Simulation summary

Q: What does DFT-r2SCAN give for IrNiFe4Si2 [P-4m2, no. 115]?
A: The elastic constant (C11) is 378 GPa, the elastic constant (C12) is 109 GPa, the elastic constant (C13) is 192 GPa, the elastic constant (C33) is 291 GPa, the elastic constant (C44) is 132 GPa and the elastic constant (C66) is 49.3 GPa.

Task: estimate the DFT-r2SCAN result for NiMgP [P4/nmm, no. 129].
Answer: elastic constant (C11) 195 GPa, elastic constant (C12) 61.0 GPa, elastic constant (C13) 82.6 GPa, elastic constant (C33) 208 GPa, elastic constant (C44) 70.5 GPa and elastic constant (C66) 48.2 GPa

Task: estimate the r2SCAN+rVV10 result for SnBi3S6 [P2_1/m, no. 11] (remark: elastically unstable).
Answer: elastic constant (C46) 4.2 GPa

Q: What does DFT-r2SCAN give for ZnMgS2 [Pmn2_1, no. 31]?
A: The elastic constant (C44) is 23.6 GPa, the elastic constant (C55) is 24.1 GPa and the elastic constant (C66) is 24.2 GPa.

Q: What does DFT-r2SCAN give for MoW3 [Cmmm, no. 65]?
A: The elastic constant (C44) is 174 GPa, the elastic constant (C55) is 140 GPa and the elastic constant (C66) is 141 GPa.

Q: What does DFT-r2SCAN give for bismuth oxide [P2_1/c, no. 14]?
A: The elastic constant (C46) is 4.5 GPa.

Task: estimate the DFT-r2SCAN result for TaScB3 [Cmcm, no. 63].
Answer: elastic constant (C44) 231 GPa, elastic constant (C55) 249 GPa and elastic constant (C66) 225 GPa

Q: What does DFT-r2SCAN give for Sc8C3OSe4 [R-3m, no. 166]?
A: The elastic constant (C11) is 234 GPa, the elastic constant (C12) is 66.3 GPa, the elastic constant (C13) is 65.3 GPa, the elastic constant (C33) is 237 GPa, the elastic constant (C44) is 90.6 GPa and the elastic constant (C14) is -6.5 GPa.

Q: What does r2SCAN+U give for Mn6O5F7 [P1]?
A: The elastic constant (C44) is 51.7 GPa, the elastic constant (C55) is 56.9 GPa, the elastic constant (C66) is 63.5 GPa, the elastic constant (C14) is 3.2 GPa, the elastic constant (C15) is -22.5 GPa and the elastic constant (C16) is -43.8 GPa.

Q: What does DFT-r2SCAN give for Mg16AgAl12 [Cm]?
A: The elastic constant (C11) is 106 GPa, the elastic constant (C12) is 30.5 GPa, the elastic constant (C13) is 28.3 GPa, the elastic constant (C22) is 89.3 GPa, the elastic constant (C23) is 46.6 GPa and the elastic constant (C33) is 87.7 GPa.

Task: estimate the DFT-r2SCAN result for CNTSe [C2, no. 5].
Answer: elastic constant (C46) -5.5 GPa

Task: estimate the DFT-r2SCAN result for Y5Rh4Pt [P4/mmm].
Answer: elastic constant (C11) 158 GPa, elastic constant (C12) 94.5 GPa, elastic constant (C13) 102 GPa, elastic constant (C33) 148 GPa, elastic constant (C44) 37.9 GPa and elastic constant (C66) 37.6 GPa

Task: estimate the DFT-r2SCAN result for Zr3Pd3ZnIn2 [Amm2].
Answer: elastic constant (C44) 62.9 GPa, elastic constant (C55) 69.8 GPa and elastic constant (C66) 65.3 GPa

Q: What does DFT-r2SCAN give for Pd2Zn3In [P6/mmm]?
A: The elastic constant (C11) is 140 GPa, the elastic constant (C12) is 105 GPa, the elastic constant (C13) is 86.3 GPa, the elastic constant (C33) is 224 GPa and the elastic constant (C44) is 42.5 GPa.

Task: estimate the r2SCAN+U result for VSbF5 [C2/c].
Answer: elastic constant (C11) 68.1 GPa, elastic constant (C12) 7.6 GPa, elastic constant (C13) 34.8 GPa, elastic constant (C22) 65.1 GPa, elastic constant (C23) 38.1 GPa and elastic constant (C33) 111 GPa

Q: What does DFT-r2SCAN give for WDyC2 [Pnma, no. 62]?
A: The elastic constant (C44) is 127 GPa, the elastic constant (C55) is 143 GPa and the elastic constant (C66) is 132 GPa.

Task: estimate the DFT-r2SCAN result for Y2GaSn [Amm2].
Answer: elastic constant (C11) 136 GPa, elastic constant (C12) 51.0 GPa, elastic constant (C13) 28.4 GPa, elastic constant (C22) 123 GPa, elastic constant (C23) 36.7 GPa and elastic constant (C33) 159 GPa

Task: estimate the r2SCAN+rVV10 result for cadmium antimonide [Pbca, no. 61].
Answer: elastic constant (C44) 14.2 GPa, elastic constant (C55) 29.6 GPa and elastic constant (C66) 23.9 GPa

Q: What does DFT-r2SCAN give for Ni4Zn3Ga2 [C2/m]?
A: The elastic constant (C11) is 249 GPa, the elastic constant (C12) is 144 GPa, the elastic constant (C13) is 99.1 GPa, the elastic constant (C22) is 245 GPa, the elastic constant (C23) is 105 GPa and the elastic constant (C33) is 251 GPa.

Task: estimate the DFT-r2SCAN result for La5B2O2N4 [C2/m].
Answer: elastic constant (C11) 271 GPa, elastic constant (C12) 87.7 GPa, elastic constant (C13) 86.0 GPa, elastic constant (C22) 212 GPa, elastic constant (C23) 73.9 GPa and elastic constant (C33) 250 GPa

Q: What does DFT-r2SCAN give for Co2Mn [P-3m1, no. 164]?
A: The elastic constant (C11) is 327 GPa, the elastic constant (C12) is 99.1 GPa, the elastic constant (C13) is 73.5 GPa, the elastic constant (C33) is 316 GPa, the elastic constant (C44) is 65.3 GPa and the elastic constant (C14) is -41.5 GPa.

Task: estimate the r2SCAN+rVV10 result for C10H11MnO3 [P2_1/m, no. 11].
Answer: elastic constant (C46) -0.3 GPa

Q: What does r2SCAN+rVV10 give for C3H6LiO7P [P-1, no. 2]?
A: The elastic constant (C11) is 34.9 GPa, the elastic constant (C12) is 19.0 GPa, the elastic constant (C13) is 13.1 GPa, the elastic constant (C22) is 60.8 GPa, the elastic constant (C23) is 11.2 GPa and the elastic constant (C33) is 19.6 GPa.

Task: estimate the r2SCAN+rVV10 result for C13H22N2O [P-1, no. 2].
Answer: elastic constant (C44) 5.9 GPa, elastic constant (C55) 6.4 GPa, elastic constant (C66) 5.0 GPa, elastic constant (C14) 0.8 GPa, elastic constant (C15) 1.4 GPa and elastic constant (C16) 1.8 GPa